DFT (r2SCAN) run on orthorhombic CuSn (space group Pnma, orthorhombic) finished: volume-specific absorption cross-section σ_abs/V of a small sphere in H₂O (400–700 nm) = 10 μm²/μm³, volume-specific absorption cross-section σ_abs/V of a small sphere in H₂O (700–1350 nm) = 2.7 μm²/μm³
DFT (r2SCAN) run on monoclinic Pd8Ga2Ge (space group C2/m, monoclinic) finished: volume-specific absorption cross-section σ_abs/V of a small sphere in H₂O (400–700 nm) = 19 μm²/μm³, volume-specific absorption cross-section σ_abs/V of a small sphere in H₂O (700–1350 nm) = 5.6 μm²/μm³
DFT (r2SCAN) run on rhombohedral LaMnCo2 (space group R-3m, rhombohedral) finished: volume-specific absorption cross-section σ_abs/V of a small sphere in H₂O (400–700 nm) = 19 μm²/μm³, volume-specific absorption cross-section σ_abs/V of a small sphere in H₂O (700–1350 nm) = 4.9 μm²/μm³
DFT (r2SCAN) run on orthorhombic ordered Sr0.5Ca0.5AuIn2 (space group Amm2, orthorhombic) finished: volume-specific absorption cross-section σ_abs/V of a small sphere in H₂O (400–700 nm) = 13 μm²/μm³, volume-specific absorption cross-section σ_abs/V of a small sphere in H₂O (700–1350 nm) = 5.6 μm²/μm³
DFT (r2SCAN) run on tetragonal LaIn2Ge (space group P4/mmm, tetragonal) finished: volume-specific absorption cross-section σ_abs/V of a small sphere in H₂O (400–700 nm) = 16 μm²/μm³, volume-specific absorption cross-section σ_abs/V of a small sphere in H₂O (700–1350 nm) = 3.5 μm²/μm³
DFT (r2SCAN) run on Ti3AuC (space group P21/m) finished: volume-specific absorption cross-section σ_abs/V of a small sphere in H₂O (400–700 nm) = 16 μm²/μm³, volume-specific absorption cross-section σ_abs/V of a small sphere in H₂O (700–1350 nm) = 4.6 μm²/μm³
DFT (r2SCAN) run on orthorhombic Mg2TiPd3 (space group Cmmm, orthorhombic) finished: volume-specific absorption cross-section σ_abs/V of a small sphere in H₂O (400–700 nm) = 20 μm²/μm³, volume-specific absorption cross-section σ_abs/V of a small sphere in H₂O (700–1350 nm) = 6.2 μm²/μm³
DFT (r2SCAN) run on Mo5CrGa2 (space group P-4m2) finished: volume-specific absorption cross-section σ_abs/V of a small sphere in H₂O (400–700 nm) = 9.2 μm²/μm³, volume-specific absorption cross-section σ_abs/V of a small sphere in H₂O (700–1350 nm) = 3.3 μm²/μm³
DFT (r2SCAN) run on orthorhombic CuAu3Zn8 (space group Fmmm, orthorhombic) finished: volume-specific absorption cross-section σ_abs/V of a small sphere in H₂O (400–700 nm) = 18 μm²/μm³, volume-specific absorption cross-section σ_abs/V of a small sphere in H₂O (700–1350 nm) = 2.0 μm²/μm³
DFT (r2SCAN) run on tetragonal TiPtCu (space group I4mm, tetragonal) finished: volume-specific absorption cross-section σ_abs/V of a small sphere in H₂O (400–700 nm) = 7.8 μm²/μm³, volume-specific absorption cross-section σ_abs/V of a small sphere in H₂O (700–1350 nm) = 4.0 μm²/μm³
DFT (r2SCAN) run on tetragonal BaMg4Sn3 (space group P4/mmm, tetragonal) finished: volume-specific absorption cross-section σ_abs/V of a small sphere in H₂O (400–700 nm) = 8.1 μm²/μm³, volume-specific absorption cross-section σ_abs/V of a small sphere in H₂O (700–1350 nm) = 1.7 μm²/μm³
DFT (r2SCAN) run on ScNiAlN (space group P4/nmm) finished: volume-specific absorption cross-section σ_abs/V of a small sphere in H₂O (400–700 nm) = 20 μm²/μm³, volume-specific absorption cross-section σ_abs/V of a small sphere in H₂O (700–1350 nm) = 12 μm²/μm³